crystal; case; method; remark; harmonic wavenumber [cm⁻¹]
otherwise H-saturated Si(110) surface; band of the antisymmetric Si-H stretch of SiH3 bonded to Ge (one mode per cell) at the reacting site after the step SiH4(g) → SiH3* + H* (at two bonded surface atoms (bare Ge and bare Ge)), in-plane cell area of 1.3 nm²; DFT-PBEsol; the product may have lower forms; 2161
a-SiO2 surface at a coverage of 4.1 OH/nm²; "band of the torsion of OH bonded to Si (the lower in wavenumber of 2 such; one mode per cell) at the reacting site after the step O-H* + SiMe3(NMe2) → O-SiMe2(NMe2)* + CH4, in-plane cell area of 1.5 nm²"; DFT-PBEsol; "such values missed their lab check in r2SCAN+rVV10; one small patch, and a learned potential made the glass; the product may have lower forms"; 861